PBE0-D3(BJ) predicts that the gas-phase reaction [Zr(NH2)4]2 → 2 Zr(NH2)4 (remark: not checked against measurements) has a dissociation enthalpy at 298 K of 146.9 kJ/mol and a reaction entropy at 298 K and 1 bar of 218 J/(mol K).
rev-vdW-DF2 predicts that cyclo[CCCCHCHCH] on the Si termination of tetragonal WSi₂(112) has a net Bader charge on the adsorbate of -1.96 e, a work function change on adsorption (one adsorbate per 1.24 nm²) of -0.32 eV and a highest harmonic wavenumber of the adsorbate of 3083 cm-1.
HSE06-D3(BJ)//r²SCAN+rVV10 gives the etch step (*O)3SiF + SF4(g) → (*O)2SiF2 + *OSF3 (SF4 breaking the Si-O back bond) on single-silanol-terminated (101) surface of α-cristobalite SiO₂ with a hydroxyl density of 4.9 nm⁻² (A_cell = 1.63 nm²) a calculated gap of the thin slab with its surface states (before the step) of 7.75 eV, a highest occupied level of the slab (before the step, relative to vacuum) of -9.15 eV, a lowest unoccupied level of the slab (before the step, relative to vacuum) of -1.40 eV, a calculated gap of the thin slab with its surface states (at the transition state) of 6.14 eV and a calculated gap of the thin slab with its surface states (with the products adsorbed) of 6.79 eV.
PBEsol on r²SCAN geometries predicts that aluminum replacing tantalum in TaC (tantalum monocarbide) [Fm-3m] (remark: not checked against measurements) has a solution energy (against bulk Al and bulk Ta) of 1.74 eV.
r²SCAN predicts that near-interfacial H_i defect in an a-Al₂O₃/a-SiO₂ stack (2.5 Å inside a-Al₂O₃ from interface 2, coordinated by 1 O (q = +1) or 2 Al (q = -1)) (remark: one site in one model; a metastable level in HSE06; the same calculation in HSE06 missed its lab check) has a transition level above valence band of amorphous Al2O3 (0/-1) of 1.24 eV.
DD-PBE0 on HSE06 geometries gives interstitial Mo in monoclinic HfO2 [P21/c] (charge -3, spin 1/2, about C1 symmetry, nucleus: Hf with 7 O at 2.06 to 2.34 Å and 1 Mo at 2.73 Å, 2.73 Å from the atom with the most spin) (remark: this charge is never the stable one) a net spin on the atom (in its Voronoi cell) of 0.052 electrons.
r²SCAN ΔSCF on r²SCAN+rVV10 geometries gives a C atom (bonded to 3 H and O; one of 3 alike) of intact adsorbed Si(nPr)(OMe)3 on adsorbate-free Cu(111) (surface concentration Γ = 0.67 nm⁻²) (remark: not checked against measurements) a core-level C 1s binding-energy shift (relative to C bonded to 3 H and O in gaseous Si(nPr)(OMe)3, after adding the adsorbate-free surface's work function) of -0.66 eV, an initial-state part of the C 1s shift (relative to C bonded to 3 H and O in gaseous Si(nPr)(OMe)3, after adding the adsorbate-free surface's work function) of 1.54 eV and a final-state (screening) part of the C 1s shift (relative to C bonded to 3 H and O in gaseous Si(nPr)(OMe)3, after adding the adsorbate-free surface's work function) of -2.20 eV.
GGA-PBEsol gives polar orthorhombic (Pca21) ZrO2 with La on 6.25% of the cation sites and compensating vacancies on 1.56% of the O sites ((111) film at +2% biaxial strain, one quasi-random Zr30La2O63 cell) (remark: not checked against measurements) a mean static permittivity (at fixed strain) of 32.3, a static permittivity normal to the film (at fixed strain) of 31.3, a mean optical permittivity of 5.45, a static permittivity along the long axis a (at fixed strain) of 25.0, a static permittivity along b (at fixed strain) of 33.3 and a static permittivity along the polar axis c (at fixed strain) of 38.4.
LAK on r²SCAN geometries predicts that a Zn atom (bonded to 5 O at 1.97 to 2.14 Å) in non-crystalline In–Ga–Zn oxide with [In]:[Ga]:[Zn] = 2:2:1 (no defects, quench #1) (remark: such values missed their lab check; a learned potential made the glass) has a quadrupole coupling C_Q of ⁶⁷Zn of 9.4 MHz.
HSE predicts that a titanium interstitial in AlAs (aluminum arsenide) (remark: a lower state may be missing; less sure for a partly filled d or f shell; this method missed its lab check) has a transition level above valence band (+2/+1) of 0.72 eV and a transition level below conduction band (+2/+1) of 1.37 eV.
r²SCAN on r²SCAN+rVV10 geometries gives a surface Mo atom (bonded to 10 Mo, and to C of the adsorbate; level with the adsorbate-free surface's top heavy atom) beside intact adsorbed CO2 on adsorbate-free Mo(110) (surface concentration Γ = 0.89 nm⁻²) (remark: at best metastable, as a reacted form is lower) a Bader charge of Mo (ground state) of 0.23 e and a Bader charge of Mo (with the core hole, counting its charge) of -0.23 e.
r²SCAN+rVV10//rev-vdW-DF2 predicts that Al(CH₃)₃ adspecies on the Al termination of RuAl(100) (remark: the same calculation in rev-vdW-DF2 missed its lab check) has an adsorption energy (negative if bound) of -1.71 eV and a formation energy (against Al(s), CH4(g) and H2(g)) of 0.47 eV.
r²SCAN predicts that an interstitial O2 molecule in amorphous In-Ga-Zn oxide (In:Ga:Zn = 1:3:2) (charge -1, as a superoxide ion, with O bonded to Ga at 2.16 Å, In at 2.51 Å, and O bonded to Zn at 2.14 Å) (remark: a learned potential made the glass) has a O-O bond length of 1.324 Å, a highest harmonic wavenumber of the defect's atoms, with the host held of 1155 cm-1 and a mean Bader charge of that O of -0.42 e.
GGA-PBEsol gives antipolar orthorhombic (Pbca) Hf0.5Zr0.5O2 with Gd on 18.8% of the cation sites and compensating vacancies on 4.69% of the O sites (stress-free, one quasi-random Hf13Zr13Gd6O61 cell) (remark: not checked against measurements; the polar phase is strongly distorted; a more distorted form of the stress-free polar phase is lower; the antipolar phase is strongly distorted; a more distorted form of the stress-free antipolar phase is lower) an energy relative to the polar Pca21 phase of -25.8 meV per formula unit.
RPBE predicts that interstitial C at the asymmetric 64° grain boundary (8 -9 1 12)/(3 2 -5 -18) in hcp Ru (site ranked 44 of 106 from the most stable by a learned potential, 0.8 solute atoms per nm²) (remark: not checked against measurements) has a segregation energy from its most stable site in bulk Ru (negative if bound) of -0.60 eV.
ωB97M-V//ωB97X-D3(BJ) gives the gas-phase dissociation SeMe(SMe)⁺ → Se(SMe) + CH3⁺ (remark: not checked against measurements) a dissociation energy at 0 K of 4.17 eV.
HSE06 + Boltzmann transport with a constant relaxation time predicts that C15 Rh₂La (r2SCAN-relaxed structure) (remark: the same calculation in r2SCAN missed its lab check on Hall coefficients for a constant mean free path) has an ordinary weak-field Hall coefficient at 295 K (negative if electron-like) of 2.08 ×10⁻¹⁰ m³/C.
r²SCAN+rVV10 predicts that a slab model of the tetragonal Hf₀.₅Zr₀.₅O₂ (112) surface (P42/nmc, free-standing, 8 cation layers) (indexed on a 3.6 × 3.6 × 5.2 Å cell, Hf and Zr in alternate planes, with 1 × (3 O replaced by 2 N) on each face per 37 Å² cell) (remark: not checked against measurements; it may have no barrier to the lower form; only metastable) has a mean bond length in cation layer 1 (counted from the face with the higher vacuum level) of 2.065 Å, a mean bond length in cation layer 2 (counted from the face with the higher vacuum level) of 2.155 Å, a mean bond length in cation layer 3 (counted from the face with the higher vacuum level) of 2.163 Å, a mean bond length in cation layer 4 (counted from the face with the higher vacuum level) of 2.127 Å, a mean bond length in cation layer 5 (counted from the face with the higher vacuum level) of 2.126 Å and a mean bond length in cation layer 6 (counted from the face with the higher vacuum level) of 2.173 Å.
a collision-limit estimate on ωB97M-V//PBE0-D3(BJ) gives the gas-phase reaction PbF → Pb + F (remark: not checked against measurements; spin-orbit coupling is treated only roughly) a log10 of an upper bound on the high-pressure rate constant in s⁻¹ (200 °C) of -28.7, a log10 of an upper bound on the high-pressure rate constant in s⁻¹ (300 °C) of -21.2 and a log10 of an upper bound on the high-pressure rate constant in s⁻¹ (400 °C) of -15.9.
rev-vdW-DF2 gives alpha-zirconium a shortest Zr-Zr distance of 3.169 Å.
r²SCAN molecular dynamics gives a recoiling N atom in Si3N4 (β-Si3N4 structure, off the threefold axes, bonded to 3 Si, 182-atom cell at 0 K, kicked along [-0.17 0.03 0.14 1], 56° from pointing at a bonded neighbour, on a line that passes 1.4 Å from the Si atom 1.0 Å ahead, one trajectory after a recoil of 20.6 eV) a time of the highest potential energy of 84.9 fs, a distance of the struck atom from its site (at the highest potential energy) of 4.74 Å, a closest N-N approach in the cell of 1.45 Å, a closest N-Si approach in the cell of 1.49 Å and a closest Si-Si approach in the cell of 2.42 Å.
rev-vdW-DF2 predicts that the reaction CH2NH2* → CHNH2* + H* on Si-terminated NbSi2(10-12) (remark: not checked against measurements; the surface itself rearranges) has a reaction energy (each species adsorbed separately) of 0.22 eV.
r²SCAN predicts that Nb substituting for Si in a stack of amorphous SiO₂ sandwiched between Mo(110) electrodes, with 1.8 nm⁻² of excess O (2.6 Å from the outermost electrode plane at interface 1, site bonded to 4 O, 8.9×10¹³ cm⁻²) (remark: one site in one model; includes a wider rearrangement of the stack; only its sign was checked against measurements) has a shift of the electron barrier (positive if the effective work function rises) of 0.17 eV.
HSE predicts that AuLu₂ [Pnma] (r2SCAN-relaxed structure, b < a < c) has a ballistic conductance per area (across the (001) plane) of 0.178 ×10¹⁵ S/m², a ballistic conductance per area (across the (100) plane) of 0.155 ×10¹⁵ S/m², a ballistic conductance per area (across the (010) plane) of 0.251 ×10¹⁵ S/m², a ballistic conductance per area (across the (110) plane) of 0.229 ×10¹⁵ S/m², a ballistic conductance per area (across the (101) plane) of 0.171 ×10¹⁵ S/m² and a ballistic conductance per area (across the (011) plane) of 0.240 ×10¹⁵ S/m².